Simulation summary

DFT-PBE run on CuPt-ordered GaP0.5As0.5 finished: lattice constant a = 3.977 Å, lattice constant c = 19.49 Å, density = 4.578 g/cm³, mean distance to the nearest neighbour = 2.411 Å, shortest distance from P to its first shell of neighbours = 2.385 Å, longest distance from P to its first shell of neighbours = 2.419 Å